Task: estimate the HSE result for 4H-ZnS (space group P63mc) (-2% uniaxial strain along [11-20]).
Answer: calculated smallest direct gap 3.376 eV
Experimentally, unstrained ZnS (4H, P63mc) has a band gap of 3.85 eV.

Task: estimate the HLE17 result for zinc blende beryllium telluride ([110], [001] shear strain component = +1.12%).
Answer: calculated smallest direct gap 4.282 eV
Experiment gives unstrained BeTe (zinc blende, F-43m) a smallest direct gap of 4.1 eV (300 K, optical reflection).

Task: estimate the HSE result for In2GaAlSb4 (space group Amm2).
Answer: calculated smallest direct gap 0.567 eV

Task: estimate the PBE0 result for ScSbO3 (space group R3m).
Answer: calculated smallest direct gap 5.475 eV

Q: What does r²SCAN+D3(BJ) give for Na2La4Ta2S11O (space group P1) (at 6 GPa)?
A: The calculated smallest direct gap is 1.672 eV.

Q: What does HSE give for VRuP (space group F-43m) (same cell size and shape as VRuAs)?
A: The calculated smallest direct gap is 1.930 eV.

Task: estimate the r²SCAN result for AuInTe2 (space group P1).
Answer: calculated smallest direct gap 1.213 eV

Q: What does GGA-PBEsol give for BaZrO3 (BZO) (space group I4/mcm) (under biaxial strain of +3% in the (001) plane, other dimensions fixed)?
A: The calculated smallest direct gap is 2.970 eV.
When unstrained BaZrO3 (cubic perovskite, Pm-3m) is measured, the smallest direct gap is 5.3 eV (Γ-Γ).